DFT results

We ran the study of a defect in HSE06 (with r2SCAN's lattice and size correction) on O vacancy in La2Mo2O9 (P1) and found that its energy distance from the anion vacancy's deepest charge transition level to the closer band edge with the HSE06 hybrid functional is 0.80 eV.